Calculated properties

r2SCAN+rVV10 gives the reaction SiH3CH3(g) → SiH2CH3* + H* (dissociative adsorption; SiH2CH3 goes to the Si rest atom and H to the Si adatom) at an adatom and the nearest rest atom (bare Si and bare Si) on clean Si(111)-2×2 adatom surface (1.54 nm² cell) (remark: this method missed its lab check on barriers) an activation barrier relative to the adsorbed state of 0.76 eV, an E_TS − E(separated reactants) of 0.45 eV, a barrier for the reverse reaction of 2.42 eV and an overall energy barrier (largest rise from any state to a later one) of 0.76 eV.
rev-vdW-DF2//r2SCAN+rVV10 gives the etch step *IrBr2 + *Br → IrBr3(g) (the Ir is an adatom, and takes Br from the terrace) on Ir(111) whose terrace holds 3.9 Br atoms per nm² (1.02 nm² cell) (remark: not checked against measurements; a higher saddle may lie on the way; the saddle may be that of another motion) a ΔE‡ of 0.13 eV and a reverse activation barrier relative to the adsorbed products of 0.11 eV.
RPBE//r2SCAN+rVV10 gives the reaction CF3C2H4SH → C3H4F3S* + H* (by C-H scission) on bare Mo(110) (1.12 nm² cell) (remark: r2SCAN+rVV10 missed its lab check on barriers) an activation energy from the adsorbed state of 1.11 eV and an energy of the transition state with respect to the separated reactants of 0.37 eV.
r2SCAN+rVV10 gives the reaction MoO2Cl2 → MoO2Cl2* (between the inhibitors) at a full inhibitor layer of butanethiol (bound by BuSH → C4H9S* + ½ H2; 5.7 per nm²), less one molecule per cell, on bare Ru(0001) (1.57 nm² cell) (remark: not checked against measurements; the adsorbed precursor is ionized, so this holds only at about one per cell; the top may be a constrained point on the way into the layer) an activation energy from the adsorbed state of 0.46 eV.
HSE06-D3(BJ)//r2SCAN+rVV10 gives the reaction H* + H* → H2(g) (recombinative desorption) at neighbouring atoms of two dimers in one row (Si-H and Si-H) on H-covered Si0.75Ge0.25(001)-2×1, strained to the lattice of Si (−1.0%) (2.36 nm² cell) (remark: r2SCAN+rVV10 missed its lab check on barriers; one random arrangement of the alloy) a forward reaction barrier, E_a,fwd of 2.32 eV, an E_a,rev (from adsorbed products) of 0.03 eV and an overall energy barrier including desorption (largest rise from any state to a later one) of 2.37 eV.
rev-vdW-DF2//r2SCAN+rVV10 gives the etch step CH3Cl(g) → CH3 (on 1 O) + Cl (on 1 Sn) (CH3Cl breaking its C-Cl bond) on clean rutile SnO2(110) surface (1.29 nm² cell) (remark: not checked against measurements; sensitive to the slab's thickness) an activation barrier relative to the adsorbed reactants of 1.07 eV, an energy of the transition state with respect to the infinitely separated reactants of 0.23 eV and a reverse activation barrier of 2.10 eV.
optB88-vdW//r2SCAN+rVV10 predicts that the reaction O-H* + Ge2H6 → O-GeH2(GeH3)* + H2 on a-SiO2 with an OH site density of 4.1 sites/nm² (1.45 nm² cell) (remark: r2SCAN+rVV10 missed its lab check on barriers; one patch of a glass that a learned potential made; the slab has a lower form) has an activation energy from the adsorbed state of 1.67 eV and an energy of the transition state with respect to the separated reactants of 0.94 eV.
RPBE//r2SCAN+rVV10 predicts that the reaction CH3* + H* → CH4(g) (recombinative desorption) at two neighbouring top atoms (N-CH3 and N-H) on otherwise H-terminated GaN(000-1) (H on three top atoms in four, 1.05 nm² cell) (remark: r2SCAN+rVV10 missed its lab check on barriers; a higher saddle may lie on the way; a spin crossing wasn't calculated; the saddle covers only part of the step) has a forward reaction barrier, E_a,fwd of 3.71 eV.
rev-vdW-DF2//r2SCAN+rVV10 gives the reaction H(g) + F* → HF(g) (abstraction by a radical) at a surface C atom at a step's edge on H-covered 4H-SiC(0001) with bilayer steps, apart from the reacting sites (a neighbouring C bears H, 2.62 nm² cell) (remark: r2SCAN+rVV10 missed its lab check on barriers; a barrierless path may exist) an activation barrier relative to the adsorbed state of 0.40 eV, an E_TS − E(separated reactants) of 0.33 eV, an E_a,rev (from adsorbed products) of 2.31 eV and an overall energy barrier including desorption (largest rise from any state to a later one) of 0.40 eV.
rev-vdW-DF2//r2SCAN+rVV10 gives the etch step COF2(g) → COF (on 1 O) + F (on 1 Ti) (COF2 breaking its C-F bond) on clean rutile TiO2(110) surface (1.15 nm² cell) (remark: not checked against measurements; sensitive to the slab's thickness) an activation barrier relative to the adsorbed state of 0.71 eV, an E_TS − E_separated reactants of 0.13 eV, a reverse activation barrier, E_a,rev of 1.74 eV and an overall barrier (largest rise from any state to a later one) of 0.71 eV.
rev-vdW-DF2//r2SCAN+rVV10 predicts that the ligand transfer F* + Sn(acac)2 → acac* + SnF(acac), which hands acac to a top Zn atom (originally bonded to 4 F and 1 O) on fluorinated ZnO(10-10) in the wurtzite structure, 11.9×10¹⁴ F/cm² (1.34 nm² cell) (remark: r2SCAN+rVV10 missed its lab check on barriers; a higher saddle may lie on the way; a lower path may exist; the barrier may be largely the molecule's release from another site; the saddle may be that of another motion; the surface is metastable, as it has a lower form; this method's largest rise lies between other states) has an activation barrier relative to the adsorbed state of 0.49 eV, an E_TS − E_separated reactants of -0.87 eV and a reverse activation barrier relative to the adsorbed products of 0.91 eV.
optB88-vdW//r2SCAN+rVV10 gives the reaction O-H* + Ru(dmbd)(CO)3 → O-Ru(CO)3(dmbd·H)* (Ru(dmbd)(CO)3 = tricarbonyl(2,3-dimethylbutadiene)ruthenium) on a-HfO2 with an OH site density of 6.7 sites/nm² (1.19 nm² cell) (remark: r2SCAN+rVV10 missed its lab check on barriers; a lower path may exist; one patch of a glass that a learned potential made) an activation energy from the adsorbed state of 1.82 eV and an energy of the transition state with respect to the separated reactants of 0.63 eV.
optB88-vdW//r2SCAN+rVV10 predicts that the reaction SiMe3(NMe2) → SiMe3* + NMe2* (SiMe3(NMe2) = (dimethylamino)trimethylsilane) on a-Al2O3 with an OH site density of 7.2 sites/nm² (1.11 nm² cell) (remark: r2SCAN+rVV10 missed its lab check on barriers; one patch of a glass that a learned potential made; the slab has a lower form) has an activation energy from the adsorbed state of 1.31 eV and an energy of the transition state with respect to the separated reactants of 0.04 eV.
r2SCAN+rVV10 gives the etch step *RhF + *F → RhF2(g) (the Rh is an adatom, and takes F from the terrace) on Rh(111) whose terrace holds 9.1 F atoms per nm² (0.99 nm² cell) (remark: not checked against measurements; another form of the site takes a further ligand with no barrier; r2SCAN+rVV10's magnetism here may be an artefact) a ΔE‡ of 0.03 eV and a reverse activation barrier relative to the adsorbed products of 1.11 eV.
rev-vdW-DF2//r2SCAN+rVV10 predicts that the reaction Cl* + H* → HCl(g) (recombinative desorption) at two neighbouring rebonded atoms at a step's foot (Si-Cl and Ge-H) on otherwise Cl-covered Si(001)-(2×1) with SB steps (rebonded) (4.73 nm² cell) (remark: r2SCAN+rVV10 missed its lab check on barriers; the saddle may be that of another motion) has a forward reaction barrier, E_a,fwd of 2.07 eV, an E_a,rev (from adsorbed products) of 0.08 eV and an overall energy barrier including desorption (largest rise from any state to a later one) of 2.69 eV.
HSE06-D3(BJ)//r2SCAN+rVV10 with a ωB97M-V cluster correction gives the etch step (*N)2(*NH)Si(OH) + HF(g) → (*N)(*NH)SiF(OH) + *NH (HF breaking the Si-N back bond (to *N), with a neighbouring group of the surface as the proton's relay) on β-Si3N4(0001) with 6.0 OH and 6.0 NH per nm² (1.50 nm² cell) (remark: r2SCAN+rVV10 missed its lab check on barriers; the surface is metastable, as it has a lower form) an activation barrier relative to the adsorbed reactants of 1.52 eV, an energy of the transition state with respect to the infinitely separated reactants of 1.02 eV, a reverse energy barrier ΔE‡ relative to an intermediate of 1.00 eV and an overall energy barrier (largest rise from any state to a later one) of 1.57 eV.
HSE06-D3(BJ)//r2SCAN+rVV10 gives the reaction 2 N (adatoms) → N2(g) (desorption of a group V dimer) at two adatoms in neighbouring hollows (bare N and bare N) on clean AlN(0001) with N adatoms (not counting the cost of moving one adatom there from the 2×2 pattern, 1.00 nm² cell) (remark: not checked against measurements; its electronic state is in doubt; the products lie above the transition state; the saddle covers only part of the step) a forward reaction barrier, E_a,fwd of 3.47 eV.
r2SCAN on r2SCAN+rVV10 geometries predicts that the reaction Si-F + HF → Si-F + HF of one molecule with one Si-F bond in amorphous silicon oxyfluoride (SiOF) whose F atomic fraction is 7% (represented by Si36F8O68) (at the bond with the lowest transition state found) (remark: barely checked against measurements; the glass is a bond-switching model; probably about 0.2 eV too low, to judge by coupled cluster on molecules) has a barrier height from the molecule's lowest-energy configuration adjacent to the bond of 1.44 eV.
HSE06-D3(BJ)//r2SCAN+rVV10 gives the reaction O-H* + O-Sn(NMe2)3* → (O)2Sn(NMe2)2* + HNMe2 (later ligand exchange; following O-H* + Sn(NMe2)4 → O-Sn(NMe2)3* + HNMe2; the grafted Sn is bonded to two O of the surface) on amorphous InGaZnO4 with 6.9 OH per nm² (1.16 nm² cell) (remark: r2SCAN+rVV10 missed its lab check on barriers; one patch of a glass that a learned potential made) a forward reaction barrier, E_a,fwd of 0.94 eV.
r2SCAN+rVV10 predicts that the reaction SiH3Cl(g) → SiH3* + Cl* (dissociative adsorption; the two halves go to facing atoms of two dimer rows) at whichever two nearby dimer atoms give the lowest path (bare Ge and bare Ge) on adsorbate-free Ge(001)-(2×1) (2.56 nm² cell) (remark: this method missed its lab check on barriers; no saddle was found; the barrier from the intact adsorbed state is unknown) has an activation barrier relative to the start of the reaction pathway of 0.00 eV.
HSE06-D3(BJ)//r2SCAN+rVV10 predicts that the reaction O-H* + O-Mg(C5H5)* → (O)2Mg* + CpH (later ligand exchange; following O-H* + MgCp2 → O-Mg(C5H5)* + CpH; the grafted Mg is bonded to one O and two OH of the surface) on MgO(111) hydroxylated to 13.1 bridging OH per nm² (0.91 nm² cell) (remark: r2SCAN+rVV10 missed its lab check on barriers; no saddle was found) has a forward reaction barrier, E_a,fwd of 2.80 eV.
rev-vdW-DF2//r2SCAN+rVV10 predicts that the reaction Ru(dmbd)(CO)3 → Ru(CO)3* + dmbd* (Ru(dmbd)(CO)3 = tricarbonyl(2,3-dimethylbutadiene)ruthenium) at a full inhibitor layer of butanal (bound by butanal → C4H7O* + ½ H2; 5.6 per nm²), less one molecule per cell, on bare TiN(100) (1.78 nm² cell) (remark: not checked against measurements; from a constrained structure, not a true saddle; its electronic state is in doubt; the inhibitors move aside, over an unknown barrier) has an activation energy from the adsorbed state of 4.38 eV.
r2SCAN+rVV10 gives the reaction MoO2Cl2 → MoO2Cl* + Cl* (dissociative adsorption) on bare Pd(111) facet (1.05 nm² cell) (remark: this method missed its lab check on barriers; a barrierless path may exist; r2SCAN+rVV10's magnetism here may be an artefact) an activation barrier relative to the adsorbed state of 0.01 eV, an E_TS − E(separated reactants) of -1.66 eV, a barrier for the reverse reaction of 0.47 eV and an overall energy barrier (largest rise from any state to a later one) of 0.01 eV.
optB88-vdW//r2SCAN+rVV10 predicts that the reaction HfCp2Cl2 → Hf(C5H5)2Cl* + Cl* (HfCp2Cl2 = dichlorobis(cyclopentadienyl)hafnium) on Cu2O(100) slab with 5.6 bridge-bonded OH per nm² (native Cu oxide model) (1.43 nm² cell) (remark: r2SCAN+rVV10 missed its lab check on barriers) has an activation energy from the adsorbed state of 0.33 eV and an energy of the transition state with respect to the separated reactants of -0.86 eV.
RPBE//r2SCAN+rVV10 predicts that the reaction Sb (adatom) + Si (top layer) → Sb (top layer) + Si (adatom) (an adatom's exchange into the top layer) on adsorbate-free Si(001)-(2×1) (2.36 nm² cell) (remark: not checked against measurements; a bare dimer is flat rather than buckled in some state; its electronic state is in doubt; other bonds change too) has a forward reaction barrier, E_a,fwd of 1.63 eV and a barrier for the reverse reaction of 1.36 eV.
r2SCAN+rVV10 gives the reaction C4H9* → C4H8 + H* at a full inhibitor layer of butanethiol (bound by BuSH → C4H9* + S* + ½ H2; 2.7 per nm²) on bare W(110) (1.48 nm² cell) (remark: this method missed its lab check on layers' densities and losses) an activation energy (E_act) of 0.28 eV, a reaction energy to the adsorbed products of -0.02 eV, a reaction energy after desorption of the gaseous product of 1.29 eV and a desorption energy of the gaseous by-product of 1.31 eV.
HSE06-D3(BJ)//r2SCAN+rVV10 predicts that the reaction O-H* + MoOF4 → O-MoOF3* + HF on amorphous WO3 with 4.1 OH per nm² (a model of tungsten's native oxide) (1.46 nm² cell) (remark: r2SCAN+rVV10 missed its lab check on barriers; an unconfirmed saddle; one patch of a glass that a learned potential made) has an activation energy from the adsorbed state of 0.46 eV and an energy of the transition state with respect to the separated reactants of -0.54 eV.